With TASK, we obtain for a singly coordinated O bonded to one Al near the a-Al$_2$O$_3$/monolayer MoS$_2$ interface (0.3 Å into the amorphous Al2O3 from interface 2) (remark: one site in one model; shallow levels aren't counted; a nearby site is lower; a lower state of another sort isn't counted; includes a wider rearrangement of the stack) a stable charge state with the Fermi level at the VBM of monolayer MoS$_2$ of 1 e and a q$_{stable}$ (E$_F$ = E$_{CBM}$ of monolayer MoS$_2$) of -1 e.
Calculations on a Mo vacancy near the interface of h-BN on monolayer MoS2 (3.1 Å into the monolayer MoS2 from interface 2, at a site bonded to 6 S) with HSE06+D3(BJ) (remark: one site in one model; shallow levels aren't counted; the carrier is trapped on other atoms nearby; a broken-symmetry spin state) yield a stable charge state with the Fermi level at the VBM of monolayer MoS$_2$ of 1 e and a q$_{stable}$ (E$_F$ = E$_{CBM}$ of monolayer MoS$_2$) of -2 e.
Calculations on an S vacancy near the interface of amorphous HfO2 on monolayer MoS2 (1.5 Å into the monolayer MoS2 from interface 2, at a site bonded to 3 Mo) with HISS (remark: one site in one model; shallow levels aren't counted; a broken-symmetry spin state) yield a stable charge state with the Fermi level at the VBM of monolayer MoS$_2$ of 1 e and a q$_{stable}$ (E$_F$ = E$_{CBM}$ of monolayer MoS$_2$) of -2 e.
With HSE06+D3(BJ), we obtain for an O vacancy near the interface of amorphous SiO$_2$ on one-layer MoS$_2$ (1.8 Å into the amorphous SiO2 from interface 1, at a site bonded to 2 Si) (remark: one site in one model; shallow levels aren't counted; includes a wider rearrangement of the stack) a stable charge state with the Fermi level at the VBM of monolayer MoS$_2$ of 2 e and a q$_{stable}$ (E$_F$ = E$_{CBM}$ of monolayer MoS$_2$) of 0.00 e.